Computed values

At the DFT-r2SCAN level, diffusion of Ge along the fcc Au Σ5 (310)[001] symmetric tilt GB (remark: this method missed its lab check) shows a segregation energy relative to the most stable site in bulk Au (negative = favourable) of -0.55 eV.